Computed values

At the AMSET, without screening, in r²SCAN with spin-orbit coupling level, PdS2 (space group C2/c, no. 15) (temperature: 600, carriers: electrons, doping: 19) shows an AMSET thermopower at n = 10¹⁹ cm⁻³ and T = 600 K of -362 uV/K.